[HISS] NbCuO3 (space group P-1, no. 2), (010) facet, 9.0 Å thick film: calculated bandgap energy = 2.95 eV [experimental value: bulk NbCuO3 (monoclinic, C2/m): band gap 2.0 eV]
[r2SCAN+SOC] Zn3AgTi12 (space group P4/mmm, no. 123), neutral Ti vacancy defect (site 4 of 5), 32 atoms/cell: density of states N(E) averaged over approximately E_F ± 0.4 eV = 1.287 states/eV per atom
[r2SCAN+SOC] ZnInGa3 (space group P1), Cd substituting for Zn, 1 in 5 (remark: doubtful: it includes the strain energy of another functional's geometry): substitution energy E_sub = 0.18 eV
[DFT (r2SCAN)] CoLaSr (space group Cmcm, no. 63): cell length a = 4.033 angstrom, b = 25.13 angstrom, lattice parameter c = 3.991 angstrom, density = 4.688 g/cm³, mean nearest-neighbor separation = 3.052 angstrom, shortest interatomic distance = 2.250 angstrom
[hybrid DFT (HSE06)] Au4In4TeSe7 (space group Pm): E_mix (ref. AuInTe2 and AuInSe2, both I-42m) = 2.698 meV/atom
[DFT (PBEsol)] ZnCdS2 (space group P-4m2, no. 115), neutral interstitial S, vs. pure elements, 32 atoms/cell: E_f = 1.63 eV
[PET-OMat-S (machine-learned potential)] Ag4Au3Mg2 (space group C2/m, no. 12), (001) facet, 8.1 Å thick film: γ_surf = 0.94 J/m^2
[DFT (PBEsol)] Ga4Cr2Sc (space group I4/mmm, no. 139): density of states N(E) averaged over approximately E_F ± 0.2 eV = 0.615 states/eV per atom, spin polarisation of the electronic states near the Fermi level = 0.65 %, VRH shear modulus G = 83.85 GPa, isotropic Young's modulus in the Voigt–Reuss–Hill (VRH) scheme = 210.6 GPa, elastic stiffness coefficient c11 = 230.6 GPa, elastic stiffness coefficient c12 = 137.6 GPa
[r2SCAN+D3(BJ)-ATM] Ta3AlB8 (space group P6/mmm), neutral Ta-on-Al antisite, 48-atom cell, from the pure elements: E_f = -1.56 eV
[PET-OMat-S (machine-learned potential)] Li5CuO4 (space group C2/m), Ag substituting for Cu, 1 in 7: substitution energy E_sub = 1.03 eV
[DFT (PBEsol)] W5Ge4Si6 (space group I4mm, no. 107): E_f = -0.26 eV atom⁻¹
[hybrid DFT (HSE06)] L12 Pt3In (space group Pm-3m), (311) surface, 3.6 Å film: work function Φ = 4.79 eV
[hybrid DFT (HSE06)] ZnHf2C (space group R-3m, no. 166): density of states N(E) averaged over approximately E_F ± 0.2 eV = 0.372 states/eV per atom, average Fermi velocity = 5.006 10⁵ m/s
[DFT (r2SCAN)] AlInAsSb (space group R3m, no. 160), Sn incorporated on the Sb sublattice (next to 1 Al and 3 In), 1-in-8 replacement: cell length a = 4.311 angstrom, lattice parameter c = 42.99 angstrom, ⟨d_NN⟩ (dopant site, 4-fold coordination) = 2.714 angstrom, relative variation of the volume per atom = -0.233 %
[hybrid DFT (HSE06)] CaMnSb2 (space group P4/nmm), (100) surface, 10.7 Å film (remark: not the ground state; doubtful: it includes the strain energy of another functional's geometry): γ_surf = 0.93 J/m^2
[PBEsol+D3] Ba2SeTe (space group R-3m, no. 166), (11-20) facet, 14.3 Å thick film: electron affinity χ = 1.76 eV